Simulation summary

According to PBEsol, MgTiF6 (C2/m) (remark: doubtful) has a lattice parameter a of 9.429 angstrom and a lattice parameter c of 5.444 angstrom. According to rVV10, SiSH2 (Cm) has a lattice parameter a of 5.800 angstrom, a b of 3.349 angstrom, a density of 1.471 g/cc, an average distance from each atom to its closest neighbor of 1.547 angstrom and a conventional-cell β of 107.1 °. According to HSE06, rubidium silanide (P21/m) has a lattice parameter a of 4.979 angstrom, a density of 2.060 g/cc, an average distance from each atom to its closest neighbor of 1.826 angstrom, a conventional-cell β of 109.5 ° and an avg. distance from Si to its 3 NNs of 1.540 angstrom. At the r2SCAN level, Ni5AuSn6 (R-3) (-1.5% biaxial strain in the (0001) plane) shows a lattice parameter a of 6.860 angstrom, a lattice parameter c of 15.55 angstrom, a density of 9.452 g/cc, an average distance from each atom to its closest neighbor of 2.556 angstrom, a minimum distance from Au to its nearest neighbors of 2.594 angstrom and a d_max from Au to its first coordination shell of 2.764 angstrom. At the PBEsol level, BaMg2O3 (Immm) shows a lattice parameter a of 3.569 angstrom, a b of 4.181 angstrom, a lattice parameter c of 10.60 angstrom, a density of 4.910 g/cc, an average distance from each atom to its closest neighbor of 2.153 angstrom and a minimum distance from Mg to its nearest neighbors of 2.022 angstrom. According to r2SCAN, MgTi2Rh (P4mm) (at 6 GPa) has a lattice parameter a of 3.025 angstrom, a lattice parameter c of 6.869 angstrom, a density of 5.889 g/cc, an average distance from each atom to its closest neighbor of 2.648 angstrom and a mean first-shell distance ⟨R⟩ for the Ti site of 2.904 angstrom. At the r2SCAN level, Ca3CoC4 (C2/m) (biaxial ε∥ = +1%, (100) plane) shows a lattice parameter a of 15.07 angstrom, a b of 3.623 angstrom, a lattice parameter c of 4.658 angstrom, a density of 3.058 g/cc, an average distance from each atom to its closest neighbor of 1.835 angstrom and a minimum distance from Co to its nearest neighbors of 1.801 angstrom. According to r2SCAN, Sr7CaP4 (R3m) has a lattice parameter a of 8.857 angstrom, a lattice parameter c of 22.22 angstrom, a density of 2.565 g/cc and an average distance from each atom to its closest neighbor of 2.950 angstrom. According to r2SCAN, LuScIn4S8 (C2/m) (biaxial ε∥ = -3%, (010) plane) has a lattice parameter a of 13.15 angstrom, a b of 8.032 angstrom, a lattice parameter c of 7.561 angstrom, a density of 4.746 g/cc, an average distance from each atom to its closest neighbor of 2.568 angstrom and a minimum distance from S to its nearest neighbors of 2.524 angstrom. According to r2SCAN, Ba3FeBi2O9 (P-3m1) (at 1.5 GPa) has a lattice parameter a of 5.921 angstrom, a lattice parameter c of 7.279 angstrom, a density of 7.737 g/cc, an average distance from each atom to its closest neighbor of 2.240 angstrom, a minimum distance from Fe to its nearest neighbors of 2.007 angstrom and a d_max from Fe to its first coordination shell of 2.007 angstrom. Experiment gives LiO (P63/mmc) at ambient pressure a density of 2.31 g/cm³. At the r2SCAN level, lithium peroxide (P-6m2) (at 12 GPa) shows a lattice parameter a of 2.976 angstrom, a lattice parameter c of 3.799 angstrom, a density of 2.615 g/cc, an average distance from each atom to its closest neighbor of 1.746 angstrom, a minimum distance from Li to its nearest neighbors of 1.879 angstrom and a d_max from Li to its first coordination shell of 2.061 angstrom. At the r2SCAN level, ordered GaP0.5Sb0.5 (R3m) shows a lattice parameter a of 4.101 angstrom, a lattice parameter c of 40.22 angstrom, a density of 4.968 g/cc, an average distance from each atom to its closest neighbor of 2.453 angstrom, a minimum distance from Sb to its nearest neighbors of 2.570 angstrom and a d_max from Sb to its first coordination shell of 2.655 angstrom.